r²SCAN+U run on GaCr(BO3)2 (space group R-3, #148) finished: effective density of valence states at 300 K = 5.6e+20 per cm³, distance to the next valence band of its spin = 0.33 eV, distance to the valence top of the other spin = 0.79 eV
r²SCAN+rVV10 run on C6H5Cl3KNO5Ru (space group P-1, #2) finished: effective density of valence states at 300 K = 9.3e+20 per cm³, distance to the next valence band = 0.00 eV